(101) surface of α-cristobalite SiO<sub>2</sub> with 4.9 Q³ silanols/nm², band of the antisymmetric deformation of CH3 bonded to O (6 modes per cell) at the reacting site before the step O-Hf(OMe)3* + H2O → O-Hf(OH)(OMe)2* + MeOH (earlier: Hf(OMe)4 monomer binds at O-H and loses OMe as MeOH), cell area 1.6 nm²
functional: rev-vdW-DF2
remark: such values missed their lab check in r2SCAN+rVV10
harmonic wavenumber (intensity-weighted mean): 1442 cm-1